Simulation summary

According to RPBE, the Σ77 (8-23)[11-2] symmetric tilt grain boundary in CsCl-type RuAl (remark: not checked against measurements) has a work of separation of 3.18 J/m². At the PBEsol level, the Σ13 (52-70)[0001] symmetric tilt grain boundary in hcp Ru (remark: not checked against measurements) shows a work of separation of 5.47 J/m². According to RPBE, the Σ53 (720)[001] symmetric tilt grain boundary in fcc Ir (remark: not checked against measurements) has a work of separation of 3.74 J/m². According to PBEsol, the Σ35 (513)[11-2] symmetric tilt grain boundary in rock-salt MgO (remark: not checked against measurements) has a work of separation of 2.11 J/m².